Calculated properties

3R-MoS2 (at 2 GPa) was studied in PBEsol+DMFT, where its largest long-lived d-shell local moment in the paramagnetic state equals 0.000 μB and its largest instantaneous d-shell moment m_inst equals 1.725 μB. Within PBEsol+DMFT, SrMnRhP2 (I-4m2, No. 119) is found to have a largest long-lived d-shell local moment in the paramagnetic state of 0.476 μB, a largest instantaneous d-shell moment m_inst of 2.018 μB and a quasiparticle mass enhancement factor m*/m_b of 1.399. Mn4S3Se (Cm, No. 8) (on the lattice of Cd4S3Se) was studied in PBEsol+DMFT, where its largest long-lived d-shell local moment in the paramagnetic state equals 4.843 μB and its largest instantaneous d-shell moment m_inst equals 4.859 μB. VGaO2 (R-3m, No. 166) was studied in PBEsol+DMFT, where its largest long-lived d-shell local moment in the paramagnetic state equals 0.960 μB, its largest instantaneous d-shell moment m_inst equals 1.866 μB and its quasiparticle mass enhancement factor m*/m_b equals 2.419. Within PBEsol+DMFT, Na2RuClBr5 (I4mm, No. 107) is found to have a largest long-lived d-shell local moment in the paramagnetic state of 1.715 μB and a largest instantaneous d-shell moment m_inst of 2.119 μB. Within PBEsol+DMFT, LuNi4Au (F-43m, No. 216) is found to have a largest long-lived d-shell local moment in the paramagnetic state of 0.189 μB, a largest instantaneous d-shell moment m_inst of 1.016 μB and a quasiparticle mass enhancement factor m*/m_b of 1.775. Within PBEsol+DMFT, NbGeAs (P4/nmm, No. 129) is found to have a largest long-lived d-shell local moment in the paramagnetic state of 0.000 μB, a largest instantaneous d-shell moment m_inst of 1.709 μB and a quasiparticle mass enhancement factor m*/m_b of 1.063. Within PBEsol+DMFT, wolframite-type NiMoO4 (P2/c) (-1% biaxial strain in the (010) plane) (remark: not the ground state) is found to have a largest long-lived d-shell local moment in the paramagnetic state of 1.833 μB and a largest instantaneous d-shell moment m_inst of 1.884 μB. V3N (P6322, No. 182) was studied in PBEsol+DMFT, where its largest long-lived d-shell local moment in the paramagnetic state equals 0.262 μB, its largest instantaneous d-shell moment m_inst equals 1.866 μB and its quasiparticle mass enhancement factor m*/m_b equals 1.357. Within PBEsol+DMFT, NiIn2 (Fm-3m, No. 225) (+2% biaxial strain in the (001) plane) is found to have a largest long-lived d-shell local moment in the paramagnetic state of 0.044 μB, a largest instantaneous d-shell moment m_inst of 0.951 μB and a quasiparticle mass enhancement factor m*/m_b of 1.158. Within PBEsol+DMFT, HfMoN (P4/nmm, No. 129) is found to have a largest long-lived d-shell local moment in the paramagnetic state of 0.043 μB, a largest instantaneous d-shell moment m_inst of 1.726 μB and a quasiparticle mass enhancement factor m*/m_b of 1.067. Within PBEsol+DMFT, Heusler MnCo2Sb is found to have a largest long-lived d-shell local moment in the paramagnetic state of 3.599 μB and a largest instantaneous d-shell moment m_inst of 3.734 μB.